Simulation summary

Crystal	System	Functional	Remark	Result
acetone adsorbed on Mo(110), with half a layer of O in threefold hollows (2×1)	coverage 0.89 per nm², intact	r²SCAN+rVV10	not checked against measurements	adsorption energy (negative if bound) -1.33 eV
dicobalt hexacarbonyl tert-butylacetylene adsorbed on bare α-quartz SiO2(0001), closed by siloxane bridges	not dissociated, surface concentration 0.70E14 cm-2	rev-vdW-DF2//r²SCAN+rVV10	not checked against measurements	adsorption energy (negative if bound) -0.64 eV
SiHMe3 adsorbed on fluorinated α-Al2O3(0001), with 15.3 bridging F per nm²	not dissociated, surface concentration 0.73E14 cm-2	rev-vdW-DF2//r²SCAN+rVV10	not checked against measurements	adsorption energy (negative if bound) -0.25 eV
AlH3(N(CH3)3)/Rh(111)	-	r²SCAN+rVV10//rev-vdW-DF2	the same calculation in rev-vdW-DF2 missed its lab check; the slab's lower magnetic state isn't used	adsorption energy (negative if bound) -4.65 eV; formation energy (against Al(s), CH4(g), NH3(g) and H2(g)) -1.72 eV
adsorbed C2H5 on bare Cu(111)	not dissociated, surface concentration 1.14E14 cm-2	r²SCAN+rVV10	this method missed its lab check	adsorption energy (negative if bound) -1.39 eV
RhF4/RhAl(110) with mixed Al/Rh termination	-	optB88-vdW//rev-vdW-DF2	the same calculation in rev-vdW-DF2 missed its lab check	adsorption energy (negative if bound) -6.87 eV; formation energy (against Rh(s), HF(g) and H2(g)) -2.13 eV
HCl adsorbate on a fluorinated m-ZrO2(-111) slab, 18.0 F atoms/nm²	not dissociated, surface concentration 0.75E14 cm-2	RPA@PBEsol//r²SCAN+rVV10	not checked against measurements; the surface is metastable, as it has a lower form; a bond of the surface opens	adsorption energy (negative if bound) -0.30 eV
NH3 adsorbed on fluorinated anatase TiO2(101), with 5.2 terminal F and 5.2 bridging F per nm²	coverage 0.86 per nm², intact	RPBE-D3//r²SCAN+rVV10	not checked against measurements	adsorption energy (negative if bound) -0.66 eV
adsorbed I atom on O-precovered Ru(0001), O precoverage 11.8 × 10¹⁴ cm⁻²	A = 1.02 nm²	rev-vdW-DF2	this method missed its lab check on clean surfaces	adsorption energy (negative if bound) -2.32 eV; change in adsorption energy from the clean surface (positive if weaker) 1.38 eV
hexafluoroacetylacetone (enol) adsorbed on Co(0001), with a full layer of H in fcc hollows	not dissociated, surface concentration 1.19E14 cm-2	rev-vdW-DF2	not checked against measurements	adsorption energy (negative if bound) -0.53 eV
Si(nPr)(OMe)3 adsorbed on hydroxylated monoclinic HfO2(-111), with 2.3 terminal OH and 2.3 bridging OH per nm²	not dissociated, surface concentration 0.76E14 cm-2	HSE06-D3//r²SCAN+rVV10	not checked against measurements	adsorption energy (negative if bound) -2.41 eV
atomic N adsorbed on fluorinated bixbyite Y2O3(111), with 3.1 bridging F per nm²	coverage 0.52 per nm²	HSE06-D3//r²SCAN+rVV10	not checked against measurements; a bond of the surface opens	adsorption energy (negative if bound) -1.90 eV; adsorption energy (against half a free N2 molecule) 3.00 eV
NMe3 adsorbed on diamond(100)-(2×1), with one H on each dimer atom	coverage 0.99 per nm², intact	HSE06-D3//r²SCAN+rVV10	not checked against measurements	adsorption energy (negative if bound) -0.36 eV
WF6/a-Si3N4 (4.3 NH2 nm⁻², 4.3 NH nm⁻²)	not dissociated, surface concentration 0.86E14 cm-2	HSE06-D3//r²SCAN+rVV10	not checked against measurements; partly dissociated, with a bond stretched by over 18%; one small patch, and a learned potential made the glass; the surface is metastable, as it has a lower form	adsorption energy (negative if bound) -1.27 eV
Ir(acac)(CO)2 adsorbed on Ir(111)	acac: acetylacetonate	optB88-vdW//rev-vdW-DF2	the same calculation in rev-vdW-DF2 missed its lab check	adsorption energy (negative if bound) -3.00 eV; formation energy (against Ir(s), CH4(g), H2O(g) and H2(g)) 6.32 eV
HCl on Si-terminated C54 TiSi2(111) with 7.3 preadsorbed Cl atoms per nm²	A = 1.36 nm²	RPBE//rev-vdW-DF2	the same calculation in rev-vdW-DF2 missed its lab check on clean surfaces; the surface itself rearranges; the layer rearranges into a lower form than its reference; the layer has a lower arrangement that the search missed; may include a further rebuilding of the surface	adsorption energy (negative if bound) 0.12 eV; change in adsorption energy from the clean surface (positive if weaker) 0.09 eV
SiBr3Cl/MoSi2(110) (tetragonal phase, Mo/Si-terminated)	-	optB88-vdW//rev-vdW-DF2	the same calculation in rev-vdW-DF2 missed its lab check	adsorption energy (negative if bound) -2.51 eV; formation energy (against HCl(g), SiH4(g), HBr(g) and H2(g)) -5.63 eV
HfCl4 on the 2×1 reconstructed Si(100) surface terminated by one F per dimer atom	not dissociated, surface concentration 0.85E14 cm-2	ωB97M-V//r²SCAN+rVV10	not checked against measurements; at best metastable, as a reacted form is lower in r2SCAN+rVV10	adsorption energy (negative if bound) -0.77 eV
HI/δ-Ni2Si(100) (Ni-terminated, axes b < a < c)	-	optB88-vdW//rev-vdW-DF2	the same calculation in rev-vdW-DF2 missed its lab check	adsorption energy (negative if bound) -0.77 eV
SiO/NiAl(110) with mixed Al/Ni termination	-	optB88-vdW//rev-vdW-DF2	the same calculation in rev-vdW-DF2 missed its lab check	adsorption energy (negative if bound) -2.19 eV; formation energy (against H2O(g), SiH4(g) and H2(g)) -0.96 eV
XeF2 on an unpassivated rutile SnO2(110) surface	not dissociated, surface concentration 0.78E14 cm-2	HSE06-D3//r²SCAN+rVV10	not checked against measurements; depends on the slab's thickness; at best metastable, as a reacted form is lower in r2SCAN+rVV10	adsorption energy (negative if bound) -1.20 eV
SiH3N(C(CH3)(NCH(CH3)2))(CH(CH3)2) adsorbed on the Si-terminated CoSi2(111) surface	-	rev-vdW-DF2	this method missed its lab check	adsorption energy (negative if bound) -0.98 eV; formation energy (against CH4(g), NH3(g), SiH4(g) and H2(g)) 5.49 eV
SiMe3(NMe2) adsorbed on Ge(100)-(2×1), with one Cl on each dimer atom	not dissociated, surface concentration 0.78E14 cm-2	HSE06-D3//r²SCAN+rVV10	not checked against measurements	adsorption energy (negative if bound) -0.49 eV
F atom adsorbed on the clean Ag(111) surface	0.87/nm² coverage	r²SCAN+rVV10	this method missed its lab check	adsorption energy (negative if bound) -3.78 eV; adsorption energy (against half a free F2 molecule) -2.92 eV